Computed values

Task: estimate the LDA result for a neutral As-on-P antisite in In4PAs3 in Pmn21 (32-atom cell, from the pure elements) (remark: doubtful: it includes the strain energy of another functional's geometry).
Answer: defect formation energy -0.05 eV

Task: estimate the r²SCAN+SOC result for the neutral magnesium vacancy in Mg-Au-Zn compound Mg₂Au₉Zn in P4/mmm, no. 123 (24-atom supercell, referenced to the pure elements).
Answer: defect formation energy 1.77 eV

Task: estimate the HSE06 result for the neutral tungsten vacancy in hexagonal tungsten(VI) oxide in P6₃/mcm, no. 193 (24-atom supercell, O-rich conditions) (remark: doubtful: it includes the strain energy of another functional's geometry).
Answer: defect formation energy 4.47 eV

Q: What does HSE06 give for the neutral sulfur vacancy (site 2 of 4) in HgS₄SeZn₄ in Cm, no. 8 (30-atom supercell, referenced to the pure elements) (remark: doubtful: it includes the strain energy of another functional's geometry)?
A: The defect formation energy is 1.01 eV.

Q: What does MACE-MPA-0 (machine-learned potential) give for a neutral Zn vacancy (site 1 of 2) in PtCu3Zn4 in Pmma (32-atom cell, from the pure elements)?
A: The defect formation energy is 1.22 eV.

Q: What does SevenNet-0 (machine-learned potential) give for neutral aluminum on the hafnium site in Y-Hf-Ni-Al compound YHfNi₂Al₄ in Amm2, no. 38 (32-atom supercell, referenced to the pure elements)?
A: The defect formation energy is 0.64 eV.

Q: What does r²SCAN give for neutral cobalt on the vanadium site in V-Co-Au compound V₂Co₂Au in P4/mbm, no. 127 (30-atom supercell, referenced to the pure elements) (remark: doubtful: the cells may be in different spin or electronic states, so their differences needn't come from the stated change)?
A: The defect formation energy is 0.44 eV.

Task: estimate the MACE-MPA-0+D3(BJ) (machine-learned potential) result for a neutral hydrogen interstitial defect in CdSSe₂Zn₂ in I4̄m2, no. 119 (30-atom supercell, referenced to the pure elements).
Answer: defect formation energy 1.03 eV

Q: What does rev-vdW-DF2 give for the neutral antimony vacancy (next to 1 Se and 5 Te) in Sb₂SeTe₂ in P1̄, no. 2 (30-atom supercell, referenced to the pure elements) (remark: doubtful: it includes the strain energy of another functional's geometry)?
A: The defect formation energy is 1.44 eV.

Q: What does PBEsol give for a neutral C interstitial in PtZn7 in Fm-3m (32-atom cell, Zn-rich)?
A: The defect formation energy is 3.08 eV.

Task: estimate the PBEsol result for a neutral Pt vacancy (site 4 of 5) in MoCrPt14 in P4/mmm (32-atom cell, from the pure elements).
Answer: defect formation energy 1.45 eV

Task: estimate the optB88-vdW result for the neutral germanium vacancy in Ge₃PtTe₄Y₈ in R3̄m, no. 166 (32-atom supercell, referenced to the pure elements) (remark: doubtful: it includes the strain energy of another functional's geometry).
Answer: defect formation energy 2.73 eV